| formula | space group | theory | spontaneous polarization [μC/cm2] |
|---|---|---|---|
| LiNbO3-type FeInO3 | - | r2SCAN+U, at 0 K, by one route | 91.0 |
| AlO(OH) | R3m | r2SCAN, at 0 K, by one route | 41.8 |
| Sb4AsF15 | Ama2 | r2SCAN, at 0 K, by one route | 39.4 |
| Sn3F8 | P21/c, no. 14 | rev-vdW-DF2, at 0 K, by one route | 0.0 |